Task: estimate the r²SCAN+rVV10 result for a surface Cu atom (bonded to H and 9 Cu, and to Si of the adsorbate; 0.1 Å above the adsorbate-free surface's top heavy atom; one of 2 alike) beside intact adsorbed SiH2(NHtBu)2 on bare (111)-oriented copper surface (0.67 nm⁻² coverage).
Answer: bonded Cu–H distance 1.63 Å, minimum bond distance r_min(Cu–Cu) 2.51 Å, longest Cu–Cu bond 2.62 Å and surface–adsorbate Cu–Si bond length 2.35 Å